Simulation summary

Within PBEsol, CaAu₂Si₂ in I4/mmm, tetragonal (at 6 GPa) is found to have a DOS near EF (about ±0.2 eV) of 0.261 states/eV per atom.
Within PBE, Cd3SSe2 in P-3m1 (remark: doubtful) is found to have a DOS near EF (about ±0.2 eV) of 0.127 states/eV per atom.
Within r²SCAN+rVV10, W₂MoGeSi₅ in Cm, monoclinic (+3% biaxial strain in the (100) plane, other dimensions held) is found to have a DOS near EF (about ±0.2 eV) of 0.092 states/eV per atom.
Sr₂GaMnO₅F in Pmmm, orthorhombic (+4.5% shear strain between [100] and [001]) was studied in PW91+U (remark: not the ground state; doubtful), where its DOS near EF (about ±0.2 eV) equals 0.111 states/eV per atom and its spin polarisation in the vicinity of the Fermi level equals 17.70 %.
GeSnSeTe in P6̄m2, hexagonal was studied in rev-vdW-DF2, where its DOS near EF (about ±0.2 eV) equals 0.072 states/eV per atom.
NiCuAl₂ in Cm, monoclinic (on the lattice of AgCuAl2) was studied in PBE, where its DOS near EF (about ±0.2 eV) equals 0.343 states/eV per atom, its ⟨vF⟩ equals 6.619 10⁵ m/s, its free-carrier plasma energy averaged over all directions equals 5.656 eV and its ρ × λ (directional average) equals 12.27 10⁻¹⁶ Ω m².
Within PBE, CaZn₂PAs in P2/m, monoclinic is found to have a DOS near EF (about ±0.2 eV) of 0.266 states/eV per atom.
Within PBE, Ge₃C in P3m1, trigonal is found to have a DOS near EF (about ±0.2 eV) of 0.273 states/eV per atom.